Mg4B6O13 (I-43m) by HSE06 -> V/N 9.1 Å³/atom
Pt63Bi (Fm-3m) by r2SCAN -> V/N 15.4 Å³/atom